Computed values

Task: estimate the B2GP-PLYP-D3(BJ)//ωB97X-D3(BJ) result for the gas-phase electron-impact dissociative ionization e + SiHClBr → SiClBr⁺ + H + 2e (remark: not checked against measurements).
Answer: thermodynamic threshold (T = 0 K) 11.31 eV